Relaxed structures from a DFT study of IrF adsorbed on Ir(111) precovered with 23.3 B per nm²

They can include metastable forms and reference structures, such as a clean host or a free molecule. Learned potentials proposed many of the starting structures, and made any amorphous part.

A slab (B24FIr97), relaxed in rev-vdW-DF2 with the first 64 atoms held:
122
Lattice="10.9144 0 0 -5.4572 9.4522 0 0 0 30" pbc="T T F"
Ir 1.364 0.788 6
Ir 4.093 0.788 6
Ir 6.822 0.788 6
Ir 9.55 0.788 6
Ir 0 3.151 6
Ir 2.729 3.151 6
Ir 5.457 3.151 6
Ir 8.186 3.151 6
Ir -1.364 5.514 6
Ir 1.364 5.514 6
Ir 4.093 5.514 6
Ir 6.822 5.514 6
Ir -2.729 7.877 6
Ir 0 7.877 6
Ir 2.729 7.877 6
Ir 5.457 7.877 6
Ir 0 0 8.228
Ir 2.729 0 8.228
Ir 5.457 0 8.228
Ir 8.186 0 8.228
Ir -1.364 2.363 8.228
Ir 1.364 2.363 8.228
Ir 4.093 2.363 8.228
Ir 6.822 2.363 8.228
Ir -2.729 4.726 8.228
Ir 0 4.726 8.228
Ir 2.729 4.726 8.228
Ir 5.457 4.726 8.228
Ir -4.093 7.089 8.228
Ir -1.364 7.089 8.228
Ir 1.364 7.089 8.228
Ir 4.093 7.089 8.228
Ir 0 1.575 10.456
Ir 2.729 1.575 10.456
Ir 5.457 1.575 10.456
Ir 8.186 1.575 10.456
Ir -1.364 3.938 10.456
Ir 1.364 3.938 10.456
Ir 4.093 3.938 10.456
Ir 6.822 3.938 10.456
Ir -2.729 6.301 10.456
Ir 0 6.301 10.456
Ir 2.729 6.301 10.456
Ir 5.457 6.301 10.456
Ir -4.093 8.665 10.456
Ir -1.364 8.665 10.456
Ir 1.364 8.665 10.456
Ir 4.093 8.665 10.456
Ir 1.364 0.788 12.684
Ir 4.093 0.788 12.684
Ir 6.822 0.788 12.684
Ir 9.55 0.788 12.684
Ir 0 3.151 12.684
Ir 2.729 3.151 12.684
Ir 5.457 3.151 12.684
Ir 8.186 3.151 12.684
Ir -1.364 5.514 12.684
Ir 1.364 5.514 12.684
Ir 4.093 5.514 12.684
Ir 6.822 5.514 12.684
Ir -2.729 7.877 12.684
Ir 0 7.877 12.684
Ir 2.729 7.877 12.684
Ir 5.457 7.877 12.684
Ir 1.378 2.367 14.888
Ir 4.101 2.355 14.855
Ir 6.836 2.376 14.921
Ir 9.538 2.364 14.882
Ir 0.004 4.73 14.904
Ir 2.732 4.731 14.856
Ir 5.469 4.744 14.877
Ir 8.187 4.719 14.901
Ir -4.082 7.085 14.897
Ir -1.344 7.093 14.92
Ir 1.359 7.083 14.936
Ir 4.105 7.096 14.916
Ir -2.719 9.449 14.884
Ir 0.007 9.44 14.927
Ir 2.718 9.45 14.895
Ir 5.454 9.447 14.861
Ir 0.001 1.576 17.043
Ir 4.074 3.93 17.002
Ir -2.715 6.275 17.104
Ir 8.186 1.547 17.164
Ir 2.712 1.595 17.202
Ir 5.483 1.58 17.219
Ir -1.346 3.863 17.197
Ir 1.389 3.873 17.234
Ir 2.783 6.249 17.216
Ir 1.334 8.649 17.226
Ir 4.103 8.6 17.25
Ir -4.082 8.66 17.214
Ir 5.492 6.308 17.335
Ir -1.356 8.723 17.334
Ir 6.873 3.913 17.383
Ir 0.091 6.217 17.438
B 5.302 4.769 18.634
B -1.37 7.067 18.563
B 5.421 3.122 18.715
B -2.627 4.738 18.7
B 1.532 0.69 18.825
B 9.466 0.852 18.752
B 0.054 3.146 18.832
B 2.662 9.257 18.792
B 4.06 2.091 18.898
B 2.575 4.727 18.882
B 5.468 9.206 18.94
B 4.92 0.535 19.047
B 6.561 7.348 18.954
B -2.83 8.403 18.991
B 3.218 0.579 19.087
B -0.925 4.684 19.124
B 0.778 4.854 19.082
B 1.704 6.343 19.058
B 3.268 7.407 19.061
B 4.886 7.516 19.146
B 0.049 1.484 19.283
B 3.986 3.841 19.272
B 0.709 9.051 19.37
B 1.83 7.996 19.626
Ir -2.71 6.452 19.884
F -2.846 6.336 21.806

A slab (B24FIr97), relaxed in rev-vdW-DF2 with the first 64 atoms held:
122
Lattice="10.9144 0 0 -5.4572 9.4522 0 0 0 30" pbc="T T F"
Ir 1.364 0.788 6
Ir 4.093 0.788 6
Ir 6.822 0.788 6
Ir 9.55 0.788 6
Ir 0 3.151 6
Ir 2.729 3.151 6
Ir 5.457 3.151 6
Ir 8.186 3.151 6
Ir -1.364 5.514 6
Ir 1.364 5.514 6
Ir 4.093 5.514 6
Ir 6.822 5.514 6
Ir -2.729 7.877 6
Ir 0 7.877 6
Ir 2.729 7.877 6
Ir 5.457 7.877 6
Ir 0 0 8.228
Ir 2.729 0 8.228
Ir 5.457 0 8.228
Ir 8.186 0 8.228
Ir -1.364 2.363 8.228
Ir 1.364 2.363 8.228
Ir 4.093 2.363 8.228
Ir 6.822 2.363 8.228
Ir -2.729 4.726 8.228
Ir 0 4.726 8.228
Ir 2.729 4.726 8.228
Ir 5.457 4.726 8.228
Ir -4.093 7.089 8.228
Ir -1.364 7.089 8.228
Ir 1.364 7.089 8.228
Ir 4.093 7.089 8.228
Ir 0 1.575 10.456
Ir 2.729 1.575 10.456
Ir 5.457 1.575 10.456
Ir 8.186 1.575 10.456
Ir -1.364 3.938 10.456
Ir 1.364 3.938 10.456
Ir 4.093 3.938 10.456
Ir 6.822 3.938 10.456
Ir -2.729 6.301 10.456
Ir 0 6.301 10.456
Ir 2.729 6.301 10.456
Ir 5.457 6.301 10.456
Ir -4.093 8.665 10.456
Ir -1.364 8.665 10.456
Ir 1.364 8.665 10.456
Ir 4.093 8.665 10.456
Ir 1.364 0.788 12.684
Ir 4.093 0.788 12.684
Ir 6.822 0.788 12.684
Ir 9.55 0.788 12.684
Ir 0 3.151 12.684
Ir 2.729 3.151 12.684
Ir 5.457 3.151 12.684
Ir 8.186 3.151 12.684
Ir -1.364 5.514 12.684
Ir 1.364 5.514 12.684
Ir 4.093 5.514 12.684
Ir 6.822 5.514 12.684
Ir -2.729 7.877 12.684
Ir 0 7.877 12.684
Ir 2.729 7.877 12.684
Ir 5.457 7.877 12.684
Ir 2.727 4.739 14.846
Ir 5.469 4.731 14.844
Ir -0.001 0.004 14.871
Ir 2.735 0.001 14.92
Ir 8.17 0.006 14.897
Ir 4.103 2.347 14.857
Ir 1.373 2.37 14.89
Ir 6.837 2.368 14.926
Ir 9.548 2.364 14.899
Ir 0.003 4.735 14.896
Ir 8.182 4.716 14.88
Ir -4.083 7.084 14.905
Ir -1.351 7.092 14.94
Ir 1.352 7.094 14.93
Ir 4.107 7.104 14.91
Ir -0.004 9.445 14.955
Ir 4.072 3.949 16.985
Ir 0.036 1.573 17.061
Ir 2.738 1.605 17.133
Ir -4.091 8.634 17.142
Ir 8.172 1.549 17.186
Ir -1.334 3.866 17.2
Ir 1.405 3.881 17.21
Ir -2.731 6.265 17.159
Ir 2.795 6.285 17.178
Ir 5.466 6.335 17.21
Ir 4.112 8.634 17.246
Ir 5.459 1.546 17.28
Ir 6.814 3.901 17.265
Ir 1.315 8.654 17.251
Ir 0.099 6.228 17.413
Ir -1.423 8.708 17.547
B 8.192 4.599 18.584
B 5.318 4.863 18.593
B 5.417 3.189 18.687
B -1.306 6.976 18.682
B 9.457 0.968 18.782
B 2.631 4.786 18.841
B -2.996 7.645 18.841
B 2.693 9.314 18.767
B 10.898 0.002 18.935
B 4.051 2.174 18.879
B 0.047 3.288 18.86
B -0.844 4.892 19.041
B 1.753 6.416 19.024
B 3.331 7.481 19.037
B 3.054 0.794 19.104
B 0.883 4.895 19.051
B 5.003 7.436 19.059
B 4.768 0.55 19.156
B 0.08 1.661 19.323
B 4.022 3.92 19.264
B -4.423 8.259 19.43
B 0.597 9.068 19.392
B 1.454 0.554 19.504
B 1.823 8.071 19.565
Ir -2.4 5.942 20.015
F -2.44 5.509 21.875

A slab (B24FIr97), relaxed in rev-vdW-DF2 with the first 64 atoms held:
122
Lattice="10.9144 0 0 -5.4572 9.4522 0 0 0 30" pbc="T T F"
Ir 1.364 0.788 6
Ir 4.093 0.788 6
Ir 6.822 0.788 6
Ir 9.55 0.788 6
Ir 0 3.151 6
Ir 2.729 3.151 6
Ir 5.457 3.151 6
Ir 8.186 3.151 6
Ir -1.364 5.514 6
Ir 1.364 5.514 6
Ir 4.093 5.514 6
Ir 6.822 5.514 6
Ir -2.729 7.877 6
Ir 0 7.877 6
Ir 2.729 7.877 6
Ir 5.457 7.877 6
Ir 0 0 8.228
Ir 2.729 0 8.228
Ir 5.457 0 8.228
Ir 8.186 0 8.228
Ir -1.364 2.363 8.228
Ir 1.364 2.363 8.228
Ir 4.093 2.363 8.228
Ir 6.822 2.363 8.228
Ir -2.729 4.726 8.228
Ir 0 4.726 8.228
Ir 2.729 4.726 8.228
Ir 5.457 4.726 8.228
Ir -4.093 7.089 8.228
Ir -1.364 7.089 8.228
Ir 1.364 7.089 8.228
Ir 4.093 7.089 8.228
Ir 0 1.575 10.456
Ir 2.729 1.575 10.456
Ir 5.457 1.575 10.456
Ir 8.186 1.575 10.456
Ir -1.364 3.938 10.456
Ir 1.364 3.938 10.456
Ir 4.093 3.938 10.456
Ir 6.822 3.938 10.456
Ir -2.729 6.301 10.456
Ir 0 6.301 10.456
Ir 2.729 6.301 10.456
Ir 5.457 6.301 10.456
Ir -4.093 8.665 10.456
Ir -1.364 8.665 10.456
Ir 1.364 8.665 10.456
Ir 4.093 8.665 10.456
Ir 1.364 0.788 12.684
Ir 4.093 0.788 12.684
Ir 6.822 0.788 12.684
Ir 9.55 0.788 12.684
Ir 0 3.151 12.684
Ir 2.729 3.151 12.684
Ir 5.457 3.151 12.684
Ir 8.186 3.151 12.684
Ir -1.364 5.514 12.684
Ir 1.364 5.514 12.684
Ir 4.093 5.514 12.684
Ir 6.822 5.514 12.684
Ir -2.729 7.877 12.684
Ir 0 7.877 12.684
Ir 2.729 7.877 12.684
Ir 5.457 7.877 12.684
Ir 2.756 0.005 14.868
Ir 1.369 2.371 14.881
Ir 4.097 2.354 14.869
Ir 6.823 2.372 14.939
Ir 9.528 2.359 14.895
Ir -0.004 4.734 14.889
Ir 2.721 4.733 14.852
Ir 5.462 4.736 14.882
Ir 8.163 4.717 14.874
Ir -1.339 7.092 14.929
Ir 4.098 7.1 14.932
Ir 6.817 7.079 14.892
Ir -5.448 9.438 14.872
Ir 0.02 9.442 14.927
Ir 2.725 9.45 14.913
Ir 1.356 7.091 14.95
Ir 0.002 1.571 17.035
Ir 4.068 3.938 17.017
Ir -1.342 3.873 17.145
Ir -2.716 6.323 17.07
Ir -4.051 8.643 17.053
Ir 8.219 1.544 17.165
Ir 2.721 1.613 17.226
Ir 1.355 3.893 17.178
Ir 2.747 6.258 17.193
Ir 5.474 6.296 17.245
Ir 5.478 1.549 17.25
Ir -1.335 8.674 17.316
Ir 1.378 8.665 17.312
Ir 6.847 3.925 17.409
Ir 4.159 8.615 17.375
Ir 0 6.274 17.5
B -2.592 4.827 18.534
B 5.362 3.123 18.686
B 2.583 4.673 18.811
B 5.322 4.799 18.81
B 9.396 0.909 18.915
B 1.49 1.067 18.903
B 4.049 1.956 18.946
B -0.042 3.373 18.87
B 5.698 7.801 18.905
B 0.091 0.111 19.018
B 3.122 0.355 18.963
B -0.909 4.907 19.017
B 0.833 4.882 19.041
B 1.692 6.339 19.049
B -1.809 6.36 19.026
B 3.334 7.284 19.011
B -2.515 7.828 18.966
B 2.76 9.18 18.951
B 4.862 0.408 19.067
B -0.044 1.771 19.297
B 3.907 3.705 19.261
B -3.817 8.838 19.282
B 0.682 8.938 19.398
B 1.868 7.924 19.66
Ir 4.908 6.373 20.009
F 4.54 6.408 21.887

A slab (B24FIr97), relaxed in rev-vdW-DF2 with the first 64 atoms held:
122
Lattice="10.9144 0 0 -5.4572 9.4522 0 0 0 30" pbc="T T F"
Ir 1.364 0.788 6
Ir 4.093 0.788 6
Ir 6.822 0.788 6
Ir 9.55 0.788 6
Ir 0 3.151 6
Ir 2.729 3.151 6
Ir 5.457 3.151 6
Ir 8.186 3.151 6
Ir -1.364 5.514 6
Ir 1.364 5.514 6
Ir 4.093 5.514 6
Ir 6.822 5.514 6
Ir -2.729 7.877 6
Ir 0 7.877 6
Ir 2.729 7.877 6
Ir 5.457 7.877 6
Ir 0 0 8.228
Ir 2.729 0 8.228
Ir 5.457 0 8.228
Ir 8.186 0 8.228
Ir -1.364 2.363 8.228
Ir 1.364 2.363 8.228
Ir 4.093 2.363 8.228
Ir 6.822 2.363 8.228
Ir -2.729 4.726 8.228
Ir 0 4.726 8.228
Ir 2.729 4.726 8.228
Ir 5.457 4.726 8.228
Ir -4.093 7.089 8.228
Ir -1.364 7.089 8.228
Ir 1.364 7.089 8.228
Ir 4.093 7.089 8.228
Ir 0 1.575 10.456
Ir 2.729 1.575 10.456
Ir 5.457 1.575 10.456
Ir 8.186 1.575 10.456
Ir -1.364 3.938 10.456
Ir 1.364 3.938 10.456
Ir 4.093 3.938 10.456
Ir 6.822 3.938 10.456
Ir -2.729 6.301 10.456
Ir 0 6.301 10.456
Ir 2.729 6.301 10.456
Ir 5.457 6.301 10.456
Ir -4.093 8.665 10.456
Ir -1.364 8.665 10.456
Ir 1.364 8.665 10.456
Ir 4.093 8.665 10.456
Ir 1.364 0.788 12.684
Ir 4.093 0.788 12.684
Ir 6.822 0.788 12.684
Ir 9.55 0.788 12.684
Ir 0 3.151 12.684
Ir 2.729 3.151 12.684
Ir 5.457 3.151 12.684
Ir 8.186 3.151 12.684
Ir -1.364 5.514 12.684
Ir 1.364 5.514 12.684
Ir 4.093 5.514 12.684
Ir 6.822 5.514 12.684
Ir -2.729 7.877 12.684
Ir 0 7.877 12.684
Ir 2.729 7.877 12.684
Ir 5.457 7.877 12.684
Ir 2.725 4.737 14.843
Ir 5.473 4.73 14.847
Ir 0 0.005 14.872
Ir 8.173 0.008 14.9
Ir 4.107 2.342 14.853
Ir 1.373 2.366 14.881
Ir 6.842 2.374 14.943
Ir 9.54 2.379 14.905
Ir -0.003 4.736 14.914
Ir 8.178 4.731 14.908
Ir -4.095 7.095 14.888
Ir -1.346 7.096 14.949
Ir 1.356 7.09 14.921
Ir 4.11 7.099 14.908
Ir -2.714 9.442 14.917
Ir 0.006 9.442 14.939
Ir 4.077 3.933 16.976
Ir 0.019 1.588 17.052
Ir 2.746 1.579 17.111
Ir -2.762 6.341 17.139
Ir 8.174 1.543 17.194
Ir 1.401 3.872 17.195
Ir 2.771 6.264 17.161
Ir 5.46 6.327 17.198
Ir 1.316 8.637 17.23
Ir 4.111 8.619 17.237
Ir -4.096 8.679 17.154
Ir 5.464 1.534 17.269
Ir -1.365 3.891 17.264
Ir 6.843 3.921 17.342
Ir 0.044 6.229 17.465
Ir -1.394 8.657 17.522
B 5.302 4.828 18.588
B 9.519 0.889 18.736
B 5.405 3.152 18.691
B -2.724 4.798 18.674
B 2.685 9.298 18.743
B 0.074 3.196 18.84
B 2.629 4.762 18.834
B -1.426 6.878 18.791
B 4.032 2.112 18.875
B 3.075 0.665 19.046
B 1.736 6.392 19.012
B 3.301 7.442 19.02
B 4.958 7.411 19.022
B 5.458 9.279 19.01
B 4.768 0.495 19.134
B 0.9 4.847 19.052
B -0.808 4.862 19.105
B -3.182 6.925 19.213
B 0.147 1.531 19.285
B 4.006 3.878 19.256
B 1.507 0.35 19.446
B -4.373 8.081 19.407
B 0.586 9.018 19.375
B 1.827 8.052 19.561
Ir -2.168 5.672 20.42
F -2.502 4.818 22.111

A slab (B24FIr97), relaxed in rev-vdW-DF2 with the first 64 atoms held:
122
Lattice="10.9144 0 0 -5.4572 9.4522 0 0 0 30" pbc="T T F"
Ir 1.364 0.788 6
Ir 4.093 0.788 6
Ir 6.822 0.788 6
Ir 9.55 0.788 6
Ir 0 3.151 6
Ir 2.729 3.151 6
Ir 5.457 3.151 6
Ir 8.186 3.151 6
Ir -1.364 5.514 6
Ir 1.364 5.514 6
Ir 4.093 5.514 6
Ir 6.822 5.514 6
Ir -2.729 7.877 6
Ir 0 7.877 6
Ir 2.729 7.877 6
Ir 5.457 7.877 6
Ir 0 0 8.228
Ir 2.729 0 8.228
Ir 5.457 0 8.228
Ir 8.186 0 8.228
Ir -1.364 2.363 8.228
Ir 1.364 2.363 8.228
Ir 4.093 2.363 8.228
Ir 6.822 2.363 8.228
Ir -2.729 4.726 8.228
Ir 0 4.726 8.228
Ir 2.729 4.726 8.228
Ir 5.457 4.726 8.228
Ir -4.093 7.089 8.228
Ir -1.364 7.089 8.228
Ir 1.364 7.089 8.228
Ir 4.093 7.089 8.228
Ir 0 1.575 10.456
Ir 2.729 1.575 10.456
Ir 5.457 1.575 10.456
Ir 8.186 1.575 10.456
Ir -1.364 3.938 10.456
Ir 1.364 3.938 10.456
Ir 4.093 3.938 10.456
Ir 6.822 3.938 10.456
Ir -2.729 6.301 10.456
Ir 0 6.301 10.456
Ir 2.729 6.301 10.456
Ir 5.457 6.301 10.456
Ir -4.093 8.665 10.456
Ir -1.364 8.665 10.456
Ir 1.364 8.665 10.456
Ir 4.093 8.665 10.456
Ir 1.364 0.788 12.684
Ir 4.093 0.788 12.684
Ir 6.822 0.788 12.684
Ir 9.55 0.788 12.684
Ir 0 3.151 12.684
Ir 2.729 3.151 12.684
Ir 5.457 3.151 12.684
Ir 8.186 3.151 12.684
Ir -1.364 5.514 12.684
Ir 1.364 5.514 12.684
Ir 4.093 5.514 12.684
Ir 6.822 5.514 12.684
Ir -2.729 7.877 12.684
Ir 0 7.877 12.684
Ir 2.729 7.877 12.684
Ir 5.457 7.877 12.684
Ir 8.182 0.009 14.896
Ir -1.363 2.366 14.896
Ir 1.371 2.356 14.885
Ir 4.103 2.36 14.853
Ir 6.829 2.365 14.912
Ir 0.005 4.749 14.897
Ir 5.472 4.748 14.884
Ir 8.179 4.736 14.878
Ir 2.725 4.757 14.876
Ir -4.079 7.077 14.925
Ir -1.355 7.076 14.938
Ir 1.359 7.065 14.922
Ir 4.095 7.084 14.924
Ir -2.727 9.436 14.891
Ir -0.002 9.433 14.912
Ir 5.461 9.432 14.867
Ir 4.096 3.935 17.018
Ir 8.245 1.525 17.148
Ir 0.045 1.598 17.102
Ir 2.775 1.6 17.107
Ir -1.292 3.954 17.119
Ir 1.417 3.908 17.19
Ir -2.663 6.328 17.218
Ir 1.4 8.644 17.175
Ir 4.106 8.641 17.188
Ir -4.078 8.673 17.21
Ir -1.363 8.672 17.211
Ir 5.533 1.471 17.261
Ir 6.871 3.885 17.27
Ir 2.687 6.245 17.28
Ir 5.468 6.318 17.399
Ir -0.028 6.178 18.489
B -0.001 3.075 18.572
B -2.659 4.649 18.555
B 5.373 4.69 18.631
B 5.543 3.018 18.66
B 1.378 0.648 18.913
B 9.219 0.67 18.927
B 4.165 1.962 18.875
B 2.777 4.493 18.861
B -0.015 8.329 18.901
B 5.395 9.123 18.929
B 2.997 0.657 18.997
B 4.55 7.468 19.031
B 1.541 7.579 19.033
B 2.784 8.785 18.966
B 4.633 0.262 19.081
B 6.252 7.566 19.053
B 4.158 3.67 19.303
B -1.104 4.423 19.31
B 1.054 4.402 19.335
B -0.166 1.394 19.376
B 1.967 5.902 19.429
B -1.932 6.006 19.386
B -3.229 6.916 19.386
B 3.044 7.147 19.634
Ir -0.062 3.159 20.594
F -0.078 2.704 22.453
